formula	space group	method	remark	result
triclinic C₁₃H₁₄O₃S	P-1	r²SCAN+rVV10	-	hole effective mass along a direction 16° from [1−10] 14 mₑ; hole effective mass along a direction 9° from [10−1] 30 mₑ
KPb2LaSe4	P2/m	r²SCAN + SOC	-	valence-band spin splitting Δv 0.00 meV; valence-band linear Rashba/Dresselhaus spin-splitting coefficient 0.00 eV Å; conduction band spin-splitting energy 0.00 meV; spin-splitting coefficient α for conduction electrons 0.00 eV Å
tetragonal Sc₂UO₆	P4₂/mnm	DFT-r2SCAN	-	average atomic basin volume of scandium from Bader analysis 8.5 Å^3; average atomic basin volume of uranium from Bader analysis 14.2 Å^3; average atomic basin volume of oxygen from Bader analysis 14.1 Å^3
NaLi2MnO4	Pmn21	r²SCAN+U	-	effective density of states at the valence band edge at 300 K 4.2e+20 cm^-3; energy separation to the next valence band of the same spin 0.00 eV; splitting between the highest spin-up and highest spin-down valence states 1.19 eV
tetragonal ordered Mg₀.₅Cd₀.₅Se	I-42d	r²SCAN+rVV10	-	volume 27.2 Å3/atom
monoclinic ordered YTe₀.₂₅Se₀.₅S₀.₂₅	P2/m	DFT-r2SCAN	-	perceptual lightness L* 76; redness (a*) -1; color parameter b* 33; C*ab 33
tetragonal Sc₃InAl₂	P4/mmm	DFT-r2SCAN	-	shortest Sc–Al distance 2.98 Å; dNN(In–In) 3.09 Å
tetragonal Ag₅Te₄	I4/m	DFT-r2SCAN	-	resistivity–mean free path product along the worst axis 22.9 ×10⁻¹⁶ Ω m²
cubic Gd₃GaN	Pm-3m	DFT-r2SCAN	-	volume magnetization μ0M 2.30 T; spin polarization of the density of states at the Fermi level 43 %
orthorhombic EuHfO₃	Imma	DFT-r2SCAN	-	hole effective mass along the c axis 34 mₑ
triclinic MgCr₂F₁₂	P-1	r²SCAN+U+rVV10	-	volume magnetization μ0M 0.13 T
tetragonal NpOS	P4/nmm	DFT-r2SCAN	-	Re εr at 633 nm wavelength 8.0; imaginary permittivity ε″ at 633 nm 5.7
rhombohedral ZnAl₄	R-3m	DFT-r2SCAN	-	average atomic basin volume of zinc from Bader analysis 16.6 Å^3; average atomic basin volume of aluminum from Bader analysis 15.4 Å^3
tetragonal CrSnAsO₆	P4₂nm	r²SCAN+U	-	magnetic moment 0.00 μ_B/atom
triclinic NiP₂TeO₈	P-1	r²SCAN+U shifted to the HSE06 gap	-	refractive index n (λ → ∞) 1.78; high-frequency dielectric constant 3.15; 589 nm refractive index 1.80; long-wavelength birefringence 0.105; birefringence Δn at 589 nm 0.115; constringence 38
Cs3PdPb4	Pmmn	DFT-r2SCAN	-	shortest Pd–Pb distance 2.75 Å; shortest Cs–Pb distance 3.81 Å
La6CoIr2Pd	R3	DFT-r2SCAN	-	resistivity–mean free path product along the worst axis 32.3 ×10⁻¹⁶ Ω m²
triclinic CaAsO₃	P-1	DFT-r2SCAN	-	energy above the ground-state hull 0.0 meV atom⁻¹; E_coh per atom 5.00 eV atom⁻¹; crystallographic density Dx 3.74 g/cm³
tetragonal Cu₂PtIn	P4/mmm	DFT-r2SCAN	metallic, and in good metals electrons carry most of the heat	electronic heat conductivity λe at 300 K by the Wiedemann–Franz–Lorenz law 82 W m⁻¹ K⁻¹; bulk/shear modulus ratio 3.30; speed of sound (longitudinal) 4.23 km/s; shear sound velocity 1.96 km/s; vm 2.21 km/s; Debye temperature 269 K; κL,min 0.76 W m⁻¹ K⁻¹
Ni4Sb3Te5	R3	DFT-r2SCAN	-	formation energy from the elements -0.18 eV atom⁻¹
tetragonal SrSnS₂	P4/mmm	r²SCAN+rVV10	-	C11 102 GPa; C12 52.9 GPa; C13 18.1 GPa; C33 138 GPa; C44 17.0 GPa; C66 60.0 GPa
orthorhombic Sr₃GaSn₂	Pnma	DFT-r2SCAN	-	D(EF) with spin-orbit interaction 0.52 per eV per atom
orthorhombic Sr₂ZnSbAs	Cmc2₁	r²SCAN+rVV10	-	energy above the ground-state hull 2 meV atom⁻¹; E_coh per atom 3.37 eV atom⁻¹; crystallographic density Dx 4.90 g/cm³; energy of formation including the spin-orbit interaction -1.085 eV atom⁻¹
CuScSnSe2S	Cmcm	DFT-r2SCAN	-	zz component of the S electric-field-gradient tensor in its principal axis system -5.15 ×10²¹ V/m²; EFG asymmetry parameter η at the S site 0.41; unsigned quadrupole coupling constant (QCC) of S 8.64 MHz; frequency of the uppermost S NQR line 4.44 MHz
tetragonal CsCeTa₂O₇	P4/mmm	r²SCAN+U	-	in-plane electron effective mass m*ab 0.38 mₑ
orthorhombic Ca₅Ga₆O₁₄	Cmc2₁	GW (G0W0 from r²SCAN)	-	theoretical bandgap energy 5.82 eV
triclinic Ag₂CrBr₆	P-1	r²SCAN+U+rVV10	-	Ag 4d contribution to N(EF) in states per eV per Ag atom 0.52; Cr 3d contribution to N(EF) in states per eV per Cr atom 0.039; Br 4p contribution to N(EF) in states per eV per Br atom 0.38
monoclinic Ag₂In₂GeO₆	C2/m	r²SCAN + SOC	-	valence-band spin splitting Δv 0.00 meV; valence-band linear Rashba/Dresselhaus spin-splitting coefficient 0.00 eV Å; conduction band spin-splitting energy 0.00 meV; spin-splitting coefficient α for conduction electrons 0.00 eV Å
rhombohedral Tb(HCO₂)₃	R3m	DFT-r2SCAN	-	average partial charge on terbium by Bader partitioning 2.34 e; average partial charge on hydrogen by Bader partitioning 0.14 e; average partial charge on carbon by Bader partitioning 1.67 e; average partial charge on oxygen by Bader partitioning -1.29 e
MgCu2Si	Cmcm	DFT-r2SCAN	-	Re εr at 633 nm wavelength -4.0; imaginary permittivity ε″ at 633 nm 20
trigonal Ti₄In₂CN	P-3m1	DFT-r2SCAN	-	Ti 3d contribution to N(EF) in states per eV per Ti atom 0.74; In 5s contribution to N(EF) in states per eV per In atom 0.016; In 5p contribution to N(EF) in states per eV per In atom 0.12; C 2p contribution to N(EF) in states per eV per C atom 0.023; N 2p contribution to N(EF) in states per eV per N atom 0.019
tetragonal Ca₂HfPt₇As₃	I-4m2	DFT-r2SCAN	-	theoretical Eg^SOC 0.00 eV